Computed values

We ran HISS on In on Si's site near the interface of SiO2 on Si0.75Ge0.25(001) strained to Si (d_int = 3.5 Å (in Si0.75Ge0.25, from interface #1)) (remark: one site in one model; shallow levels aren't counted) and found that its stable charge with the Fermi level at the VBM of Si0.75Ge0.25 is 0.00 e and its stable charge with the Fermi level at the CBM of Si0.75Ge0.25 is -1 e.